First-principles data

Mg<sub>2</sub>Ge<sub>2</sub>P<sub>3</sub>N (space group C2, monoclinic) | DFT-LDA (remark: doubtful: it includes the strain energy of another functional's geometry) | energy of mixing from MgGeP2 and MgGeN2 in the I-42d structure 65.14 meV/atom